Calculated properties

When ZnV2O4 (I41/a) is calculated with r²SCAN+U, the splitting between the top valence band and the next same-spin band is 0.00 eV.
When Rb4NpPu3O8 (R-3m) is calculated with r2SCAN meta-GGA, the splitting between the top valence band and the next same-spin band is 0.00 eV.
When Sr2Cu(OH)6 (P21/c) is calculated with r2SCAN meta-GGA, the splitting between the top valence band and the next same-spin band is 0.24 eV.
When CsCuNpSe3 (Cmcm) is calculated with r²SCAN+rVV10, the splitting between the top valence band and the next same-spin band is 0.02 eV.
We ran r²SCAN+rVV10 on K3Ce2PuTe6 (C2/m) and found that its splitting between the top valence band and the next same-spin band is 0.00 eV and its energy spacing ΔE between the α- and β-spin valence-band tops is 0.83 eV.
When melilite-type Ba2CuGe2O7 is calculated with r2SCAN meta-GGA, the splitting between the top valence band and the next same-spin band is 0.00 eV.
We ran r²SCAN+U+rVV10 on TiICl2 (Amm2) and found that its splitting between the top valence band and the next same-spin band is 0.00 eV.
When Tl3Cu2O4 (C2/c) is calculated with r2SCAN meta-GGA, the splitting between the top valence band and the next same-spin band is 0.05 eV.
When CoAlF6 (P-1) is calculated with r²SCAN+U, the splitting between the top valence band and the next same-spin band is 0.28 eV.
We ran r²SCAN+rVV10 on RbPuSnBr6 (P1) and found that its splitting between the top valence band and the next same-spin band is 0.16 eV and its energy spacing ΔE between the α- and β-spin valence-band tops is 1.04 eV.
We ran r2SCAN meta-GGA on PuZrF7 (P21) and found that its splitting between the top valence band and the next same-spin band is 0.00 eV.
When Ni3CoF8 (C222) is calculated with r²SCAN+U, the splitting between the top valence band and the next same-spin band is 0.00 eV and the energy spacing ΔE between the α- and β-spin valence-band tops is 0.69 eV.
We ran r²SCAN+rVV10 on Na2NpTe3 (C2/m) and found that its splitting between the top valence band and the next same-spin band is 0.00 eV.
When Sr6Co(CN2)2N3 (P21212) is calculated with r2SCAN meta-GGA, the splitting between the top valence band and the next same-spin band is 0.00 eV.
When Ba7Ca2Mn3V2O20 (R-3m) is calculated with r²SCAN+U, the splitting between the top valence band and the next same-spin band is 0.13 eV.
When Er2Cu2O5 (Pna21) is calculated with r2SCAN meta-GGA, the splitting between the top valence band and the next same-spin band is 0.00 eV.